Relaxed structures from a DFT study of interstitial B at the 90° Shockley partial in Ge (Fd-3m)

They can include metastable forms and reference structures, such as a clean host or a free molecule. Learned potentials proposed many of the starting structures, and made any amorphous part.

The defect in the dipole's cell (BGe576, charge -3), relaxed in r2SCAN:
577
Lattice="19.6782 -19.7375 0.0104 21.9969 19.7375 -0.0297 0 0 16.0607" pbc="T T T"
Ge 20.511 -16.853 0.009
Ge 22.79 -16.019 0.01
Ge 22.697 -13.562 0.006
Ge 24.974 -12.7 0.006
Ge 18.03 -10.255 0.003
Ge 24.941 -10.261 0.004
Ge 20.348 -9.442 0.003
Ge 20.375 -6.98 0.008
Ge 27.244 -7.014 -0.003
Ge 15.73 -6.15 -0.001
Ge 22.695 -6.158 0.007
Ge 29.548 -6.237 0.018
Ge 8.609 -6.148 0.001
Ge 29.6 -3.819 0.013
Ge 15.83 -3.683 0.001
Ge 22.806 -3.698 0.012
Ge 36.232 -3.689 0.046
Ge 3.821 -2.881 0.018
Ge 18.202 -2.874 0.004
Ge 25.129 -2.86 0.009
Ge 18.522 -0.422 0.012
Ge 38.22 -0.405 0.004
Ge 1.131 0.418 0.037
Ge 20.857 0.418 -0.003
Ge 35.877 0.418 0.004
Ge 7.678 2.916 -0.006
Ge 21.166 2.871 0.002
Ge 14.363 3.02 0.02
Ge 30.764 3.518 -0.018
Ge 23.521 3.688 0
Ge 16.666 3.769 0.007
Ge 30.697 6.035 0.013
Ge 16.727 6.206 0.01
Ge 23.633 6.152 -0.001
Ge 25.985 6.947 0.004
Ge 19.033 7.015 0.002
Ge 25.997 9.423 -0.009
Ge 12.157 9.465 -0.008
Ge 19.046 9.466 0.007
Ge 28.329 10.249 -0.003
Ge 14.447 10.292 0.033
Ge 21.353 10.286 -0.005
Ge 21.307 12.746 -0.003
Ge 28.287 12.728 -0.019
Ge 16.673 13.59 0.02
Ge 23.616 13.562 -0.012
Ge 23.512 16.024 -0.011
Ge 18.839 16.867 0.005
Ge 31.804 -2.814 0.096
Ge 3.494 -0.415 0.082
Ge 31.503 -0.343 0.132
Ge 7.948 0.447 0.071
Ge 14.397 12.735 0.073
Ge 13.919 0.644 0.276
Ge 11.601 0.65 1.307
B 32.553 0.463 1.753
Ge 32.233 2.576 1.797
Ge 11.047 3.003 1.843
Ge 12.193 -6.082 1.937
Ge 12.229 -3.578 1.871
Ge 34.507 -0.306 1.931
Ge 34.396 3.728 1.944
Ge 8.721 7.071 1.94
Ge 17.052 -16.836 2.009
Ge 19.345 -16.01 2.016
Ge 19.239 -13.552 2.011
Ge 26.13 -13.528 1.999
Ge 14.565 -12.719 2.009
Ge 21.539 -12.733 2.011
Ge 21.499 -10.276 2.01
Ge 14.537 -10.244 2.003
Ge 28.377 -10.245 1.986
Ge 30.693 -9.486 2.011
Ge 9.841 -9.444 2.014
Ge 16.864 -9.427 2.014
Ge 23.799 -9.448 2.014
Ge 30.67 -7.067 2.02
Ge 16.886 -6.957 2.02
Ge 23.82 -6.999 2.015
Ge 9.842 -6.936 2.001
Ge 19.224 -6.154 2.018
Ge 26.125 -6.189 2.01
Ge 5.027 -3.696 2.029
Ge 19.326 -3.69 2.024
Ge 26.213 -3.744 2.011
Ge 28.532 -2.993 2.035
Ge 21.669 -2.868 2.013
Ge 7.349 -2.831 2.04
Ge 14.673 -2.813 1.988
Ge 35.055 -2.775 2.027
Ge 28.954 -0.576 2.04
Ge 21.952 -0.413 2.01
Ge 17.488 0.426 2.041
Ge 24.319 0.389 1.958
Ge 39.354 0.434 1.99
Ge 24.685 2.842 1.99
Ge 4.27 2.885 2.011
Ge 17.727 2.883 2.017
Ge 27.097 3.607 1.973
Ge 20.051 3.708 2.011
Ge 6.515 3.768 1.979
Ge 13.276 3.901 1.999
Ge 27.187 6.099 1.987
Ge 20.156 6.168 2.007
Ge 34.243 6.185 1.998
Ge 13.304 6.306 2.013
Ge 15.612 7.046 2.014
Ge 22.481 6.989 2.001
Ge 29.52 9.385 1.986
Ge 15.607 9.476 2.023
Ge 22.507 9.453 2.001
Ge 17.897 10.303 2.008
Ge 24.833 10.268 1.996
Ge 24.795 12.738 1.996
Ge 17.843 12.752 2.007
Ge 20.136 13.573 2.001
Ge 27.116 13.572 1.993
Ge 20.026 16.027 1.994
Ge 22.313 16.852 1.991
Ge 22.002 19.316 1.996
Ge 32.922 -6.161 2.093
Ge 32.832 -3.706 2.133
Ge 15.175 -0.383 2.084
Ge 4.67 0.433 2.088
Ge 29.566 6.875 2.065
Ge 7.083 -0.358 2.196
Ge 31.015 0.285 3.117
Ge 11.74 -0.358 3.61
Ge 30.727 2.71 3.836
Ge 11.124 -2.766 3.906
Ge 27.636 0.282 3.931
Ge 35.838 0.41 3.887
Ge 9.893 3.856 3.864
Ge 9.879 6.279 3.923
Ge 20.515 -16.851 4.025
Ge 22.794 -16.015 4.028
Ge 15.752 -13.556 4.014
Ge 22.691 -13.565 4.021
Ge 18.065 -12.734 4.021
Ge 24.977 -12.737 4.017
Ge 11.019 -10.31 4.012
Ge 18.028 -10.27 4.018
Ge 24.931 -10.297 4.017
Ge 20.345 -9.456 4.02
Ge 27.222 -9.483 4.005
Ge 13.336 -9.414 3.999
Ge 27.211 -7.062 4.02
Ge 20.369 -6.996 4.021
Ge 13.353 -6.915 3.979
Ge 29.521 -6.342 4.036
Ge 22.684 -6.174 4.022
Ge 8.679 -6.063 4.02
Ge 15.711 -6.119 4.025
Ge 22.779 -3.72 4.018
Ge 36.264 -3.694 3.985
Ge 15.785 -3.641 4.036
Ge 8.664 -3.542 4.018
Ge 3.791 -2.89 4.025
Ge 18.176 -2.856 4.033
Ge 25.096 -2.916 4.016
Ge 25.323 -0.468 4
Ge 3.468 -0.424 4.033
Ge 38.211 -0.407 3.974
Ge 1.138 0.422 4.011
Ge 20.849 0.421 4.041
Ge 28.184 2.699 3.997
Ge 14.299 2.909 3.982
Ge 21.176 2.874 4.014
Ge 35.549 2.878 3.977
Ge 7.628 3.015 4.014
Ge 16.612 3.716 4.018
Ge 23.532 3.692 3.993
Ge 37.852 3.718 3.994
Ge 30.705 5.766 3.998
Ge 16.705 6.171 4.018
Ge 23.643 6.16 4
Ge 32.946 6.929 3.981
Ge 19.015 6.993 4.011
Ge 25.998 6.954 3.983
Ge 12.167 7.075 4.018
Ge 19.034 9.449 4.008
Ge 26.018 9.439 3.992
Ge 12.155 9.493 4.025
Ge 14.46 10.279 4.027
Ge 21.342 10.274 4.007
Ge 28.359 10.272 3.987
Ge 14.424 12.709 4.044
Ge 21.297 12.733 4.004
Ge 28.338 12.772 3.991
Ge 16.69 13.585 4.005
Ge 23.604 13.551 4
Ge 23.491 16.011 3.996
Ge 18.863 16.868 3.997
Ge 29.509 -3.95 4.059
Ge 18.486 -0.404 4.095
Ge 14.034 0.447 4.064
Ge 31.748 -3.107 4.289
Ge 8.055 0.626 4.299
Ge 31.133 -0.906 5.163
Ge 10.362 0.641 5.346
Ge 28.77 -0.713 5.863
Ge 10.93 2.982 5.872
Ge 29.539 6.907 5.906
Ge 17.044 -16.854 6.033
Ge 19.339 -16.025 6.038
Ge 19.233 -13.566 6.032
Ge 26.127 -13.516 6.039
Ge 14.541 -12.749 6.014
Ge 21.533 -12.746 6.033
Ge 14.521 -10.267 6.002
Ge 21.487 -10.292 6.031
Ge 28.385 -10.267 6.006
Ge 9.835 -9.452 6.012
Ge 23.787 -9.473 6.027
Ge 30.687 -9.474 6.047
Ge 16.853 -9.448 6.022
Ge 16.882 -6.977 6.021
Ge 23.792 -7.03 6.033
Ge 9.838 -6.947 6.026
Ge 19.222 -6.166 6.027
Ge 26.092 -6.24 6.031
Ge 12.184 -6.091 6.002
Ge 26.117 -3.815 6.042
Ge 5.008 -3.718 6.02
Ge 19.329 -3.704 6.029
Ge 12.212 -3.588 5.984
Ge 28.406 -3.091 6.043
Ge 21.673 -2.875 6.028
Ge 35.173 -2.925 6.034
Ge 7.31 -2.827 6.013
Ge 34.914 -0.459 5.966
Ge 21.961 -0.419 6.038
Ge 24.291 0.416 6.012
Ge 39.379 0.419 5.972
Ge 31.989 2.677 6.028
Ge 4.275 2.896 6.024
Ge 17.71 2.879 6.03
Ge 24.66 2.866 6.006
Ge 13.24 3.745 6
Ge 20.045 3.703 6.018
Ge 27.048 3.662 5.972
Ge 34.29 3.659 5.977
Ge 6.524 3.788 6.042
Ge 27.165 6.139 5.994
Ge 34.21 6.142 5.967
Ge 13.275 6.19 6.008
Ge 20.152 6.167 6.018
Ge 8.736 7.041 5.96
Ge 15.58 7.002 6.023
Ge 22.481 6.98 6.008
Ge 15.592 9.445 6.032
Ge 22.504 9.445 6.011
Ge 29.506 9.404 5.996
Ge 17.891 10.274 6.012
Ge 24.831 10.253 6.001
Ge 17.848 12.724 6
Ge 24.787 12.723 6.002
Ge 20.139 13.562 6.012
Ge 27.106 13.553 5.997
Ge 20.034 16.019 6.001
Ge 22.323 16.85 6.006
Ge 22.053 19.322 6.001
Ge 30.682 -7.058 6.059
Ge 32.998 -6.324 6.114
Ge 14.623 -2.812 6.068
Ge 6.803 -0.388 6.122
Ge 4.5 0.427 6.064
Ge 17.311 0.435 6.103
Ge 32.985 -3.923 6.182
Ge 14.887 -0.344 6.207
Ge 32.66 0.33 6.533
Ge 10.224 -0.39 7.624
Ge 10.841 -2.803 7.914
Ge 27.829 0.325 7.898
Ge 30.624 3.561 7.947
Ge 9.894 3.837 7.913
Ge 20.523 -16.854 8.044
Ge 22.8 -16.018 8.043
Ge 15.733 -13.567 8.027
Ge 22.704 -13.56 8.039
Ge 18.051 -12.739 8.037
Ge 24.981 -12.696 8.039
Ge 10.999 -10.309 8.025
Ge 18.017 -10.272 8.035
Ge 24.949 -10.254 8.037
Ge 13.336 -9.46 8.012
Ge 20.337 -9.453 8.038
Ge 27.251 -9.439 8.015
Ge 13.368 -6.97 7.993
Ge 20.362 -6.99 8.041
Ge 27.266 -7.002 8.034
Ge 15.721 -6.159 8.03
Ge 22.682 -6.168 8.04
Ge 8.604 -6.147 8.028
Ge 36.322 -3.794 8.019
Ge 8.517 -3.671 8.024
Ge 15.823 -3.688 8.034
Ge 22.775 -3.705 8.047
Ge 3.82 -2.885 8.046
Ge 18.194 -2.875 8.037
Ge 25.099 -2.888 8.043
Ge 18.515 -0.421 8.047
Ge 25.439 -0.437 7.981
Ge 38.337 -0.429 8.002
Ge 20.85 0.421 8.032
Ge 36.021 0.363 7.963
Ge 28.199 2.788 7.962
Ge 35.515 2.814 7.992
Ge 7.678 2.913 8.024
Ge 21.162 2.875 8.031
Ge 14.364 3.02 8.049
Ge 23.518 3.694 8.019
Ge 37.822 3.703 8.009
Ge 16.666 3.773 8.035
Ge 30.637 6.073 7.964
Ge 16.726 6.212 8.036
Ge 23.629 6.158 8.02
Ge 9.87 6.258 7.969
Ge 32.991 6.918 7.985
Ge 12.17 7.029 8.014
Ge 19.033 7.018 8.027
Ge 25.98 6.952 8.003
Ge 12.163 9.447 8.025
Ge 25.992 9.427 8.015
Ge 19.044 9.47 8.027
Ge 28.326 10.246 8.003
Ge 21.355 10.281 8.021
Ge 21.308 12.739 8.021
Ge 28.283 12.727 8.012
Ge 16.72 13.509 8.024
Ge 23.617 13.556 8.015
Ge 23.511 16.018 8.014
Ge 18.893 16.838 8.021
Ge 29.578 -6.208 8.06
Ge 29.606 -3.765 8.065
Ge 3.508 -0.419 8.115
Ge 1.153 0.417 8.069
Ge 7.943 0.444 8.103
Ge 14.471 10.223 8.065
Ge 14.45 12.642 8.106
Ge 31.93 -3.015 8.189
Ge 13.918 0.644 8.307
Ge 32.529 -0.685 8.753
Ge 11.601 0.65 9.338
Ge 34.806 -0.636 9.828
Ge 12.225 -3.578 9.902
Ge 11.047 3.001 9.875
Ge 17.055 -16.851 10.032
Ge 19.348 -16.013 10.043
Ge 19.241 -13.556 10.039
Ge 26.132 -13.531 10.031
Ge 14.501 -12.801 10.033
Ge 21.542 -12.731 10.041
Ge 14.496 -10.302 10.029
Ge 21.504 -10.274 10.04
Ge 28.379 -10.254 10.019
Ge 16.834 -9.465 10.044
Ge 30.693 -9.504 10.04
Ge 9.835 -9.442 10.034
Ge 23.805 -9.439 10.044
Ge 16.866 -6.984 10.05
Ge 23.828 -6.988 10.044
Ge 9.835 -6.932 10.031
Ge 26.137 -6.172 10.039
Ge 12.189 -6.084 9.966
Ge 26.223 -3.719 10.043
Ge 14.668 -2.814 10.019
Ge 28.746 -0.462 9.991
Ge 21.951 -0.416 10.042
Ge 24.32 0.404 10.007
Ge 39.387 0.422 10.021
Ge 31.694 2.761 10.037
Ge 4.278 2.883 10.042
Ge 17.728 2.89 10.049
Ge 24.665 2.856 10.023
Ge 34.172 3.517 9.991
Ge 27.066 3.629 10.008
Ge 20.053 3.714 10.046
Ge 6.519 3.765 10.01
Ge 13.277 3.896 10.031
Ge 34.154 6.044 9.993
Ge 27.141 6.113 10.013
Ge 20.154 6.175 10.04
Ge 13.308 6.299 10.045
Ge 29.504 6.909 10.013
Ge 22.484 6.988 10.033
Ge 8.722 7.063 9.971
Ge 29.505 9.414 10.014
Ge 22.503 9.453 10.035
Ge 17.907 10.286 10.046
Ge 24.831 10.265 10.026
Ge 17.862 12.73 10.05
Ge 24.789 12.736 10.03
Ge 20.15 13.558 10.036
Ge 27.112 13.569 10.025
Ge 20.044 16.008 10.031
Ge 22.325 16.845 10.025
Ge 22.028 19.311 10.03
Ge 30.682 -7.088 10.051
Ge 32.977 -6.313 10.134
Ge 19.208 -6.169 10.05
Ge 5.019 -3.697 10.064
Ge 19.311 -3.7 10.058
Ge 35.221 -3.032 10.053
Ge 21.656 -2.873 10.053
Ge 28.538 -2.926 10.075
Ge 7.343 -2.831 10.071
Ge 15.173 -0.382 10.117
Ge 4.667 0.43 10.127
Ge 17.487 0.43 10.076
Ge 15.619 7.029 10.055
Ge 15.62 9.452 10.074
Ge 32.962 -3.901 10.186
Ge 7.08 -0.36 10.232
Ge 31.04 0.356 10.313
Ge 11.739 -0.358 11.64
Ge 11.12 -2.765 11.937
Ge 35.808 0.358 11.901
Ge 9.893 3.853 11.896
Ge 20.527 -16.85 12.048
Ge 15.735 -13.58 12.034
Ge 22.697 -13.56 12.049
Ge 18.054 -12.747 12.043
Ge 24.983 -12.729 12.046
Ge 11.003 -10.304 12.038
Ge 18.023 -10.28 12.045
Ge 24.941 -10.285 12.047
Ge 20.343 -9.456 12.047
Ge 27.232 -9.464 12.032
Ge 13.331 -9.428 12.027
Ge 20.373 -6.994 12.049
Ge 27.229 -7.037 12.046
Ge 13.344 -6.924 12.008
Ge 29.538 -6.305 12.048
Ge 22.692 -6.161 12.05
Ge 22.796 -3.703 12.049
Ge 8.659 -3.54 12.049
Ge 25.119 -2.879 12.048
Ge 25.371 -0.422 12.045
Ge 38.203 -0.425 11.975
Ge 27.709 0.35 12.04
Ge 35.503 2.831 11.976
Ge 14.3 2.909 12.015
Ge 7.629 3.013 12.046
Ge 23.54 3.688 12.046
Ge 37.823 3.689 11.996
Ge 23.639 6.158 12.04
Ge 9.879 6.275 11.955
Ge 33.003 6.925 12.014
Ge 25.993 6.955 12.034
Ge 12.168 7.067 12.048
Ge 26.01 9.44 12.032
Ge 21.343 10.273 12.048
Ge 28.351 10.272 12.03
Ge 28.333 12.775 12.027
Ge 23.602 13.55 12.039
Ge 23.487 16.01 12.039
Ge 18.89 16.854 12.039
Ge 22.803 -16.011 12.054
Ge 8.675 -6.062 12.052
Ge 15.705 -6.128 12.055
Ge 29.562 -3.899 12.064
Ge 36.319 -3.764 12.096
Ge 15.778 -3.646 12.066
Ge 3.786 -2.888 12.062
Ge 18.171 -2.859 12.066
Ge 3.46 -0.424 12.074
Ge 18.492 -0.405 12.125
Ge 1.127 0.42 12.06
Ge 14.032 0.448 12.096
Ge 20.864 0.42 12.082
Ge 28.183 2.795 12.051
Ge 21.179 2.875 12.052
Ge 30.619 3.59 12.078
Ge 16.613 3.715 12.056
Ge 30.646 6.085 12.061
Ge 16.708 6.168 12.063
Ge 19.016 6.997 12.052
Ge 12.158 9.483 12.057
Ge 19.033 9.453 12.058
Ge 14.468 10.251 12.083
Ge 14.441 12.672 12.126
Ge 21.295 12.733 12.051
Ge 16.711 13.534 12.069
Ge 31.803 -3.019 12.169
Ge 8.055 0.624 12.332
Ge 31.259 -0.649 12.53
Ge 10.362 0.641 13.377
Ge 29.037 -0.642 13.85
Ge 10.93 2.982 13.904
Ge 17.05 -16.852 14.034
Ge 19.346 -16.024 14.048
Ge 14.565 -12.73 14.04
Ge 14.531 -10.254 14.033
Ge 28.385 -10.26 14.033
Ge 16.862 -9.439 14.049
Ge 16.889 -6.97 14.049
Ge 12.185 -6.089 14.033
Ge 12.211 -3.587 14.012
Ge 7.309 -2.826 14.046
Ge 34.888 -0.428 14
Ge 39.305 0.412 14.023
Ge 32.019 2.803 14.009
Ge 13.239 3.746 14.032
Ge 34.333 3.691 14.004
Ge 13.274 6.191 14.043
Ge 34.244 6.159 14.018
Ge 8.736 7.046 13.988
Ge 22.504 9.444 14.049
Ge 29.506 9.423 14.048
Ge 24.831 10.253 14.043
Ge 24.788 12.724 14.039
Ge 27.105 13.557 14.033
Ge 22.004 19.323 14.04
Ge 19.234 -13.562 14.055
Ge 26.128 -13.513 14.069
Ge 21.536 -12.738 14.057
Ge 21.497 -10.28 14.057
Ge 23.798 -9.452 14.052
Ge 30.687 -9.465 14.066
Ge 9.84 -9.448 14.054
Ge 23.816 -7.002 14.057
Ge 30.672 -7.049 14.077
Ge 9.838 -6.943 14.054
Ge 19.23 -6.161 14.055
Ge 26.118 -6.189 14.052
Ge 32.956 -6.225 14.123
Ge 5.007 -3.715 14.053
Ge 19.34 -3.699 14.057
Ge 26.182 -3.747 14.061
Ge 28.492 -3.015 14.054
Ge 21.687 -2.87 14.061
Ge 35.13 -2.895 14.066
Ge 14.622 -2.812 14.099
Ge 21.996 -0.417 14.074
Ge 4.5 0.429 14.098
Ge 17.314 0.432 14.134
Ge 24.34 0.401 14.087
Ge 4.275 2.897 14.055
Ge 17.712 2.875 14.064
Ge 24.675 2.854 14.062
Ge 27.072 3.641 14.077
Ge 20.045 3.701 14.054
Ge 6.525 3.79 14.072
Ge 27.144 6.12 14.055
Ge 20.154 6.164 14.055
Ge 29.504 6.925 14.079
Ge 15.579 7.003 14.068
Ge 22.484 6.979 14.05
Ge 15.589 9.447 14.092
Ge 17.886 10.281 14.07
Ge 17.84 12.733 14.085
Ge 20.131 13.57 14.058
Ge 20.025 16.03 14.065
Ge 22.316 16.855 14.051
Ge 32.897 -3.798 14.193
Ge 6.803 -0.387 14.157
Ge 14.888 -0.344 14.236
Ge 32.607 0.396 14.174
Ge 10.227 -0.39 15.653
Ge 10.843 -2.803 15.945
Ge 9.894 3.843 15.944
Ge 13.351 -9.444 16.045
Ge 27.238 -9.446 16.04
Ge 13.377 -6.959 16.023
Ge 25.559 -0.421 16.046
Ge 28.056 0.284 15.969
Ge 28.32 2.767 16.037
Ge 35.59 2.889 16.003
Ge 37.881 3.732 16.01
Ge 9.87 6.265 15.998
Ge 33.029 6.944 16.035
Ge 12.169 7.044 16.043
Ge 15.755 -13.54 16.058
Ge 18.068 -12.722 16.062
Ge 11.015 -10.293 16.062
Ge 8.521 -3.672 16.053
